Simulation summary

Ga4 Pt1 Rh1 Sr2 (Amm2)
functional: r2SCAN
colour CIELAB (L*): 79
colour CIELAB (a*): 4
colour CIELAB (b*): 17
colour CIELAB (C*): 17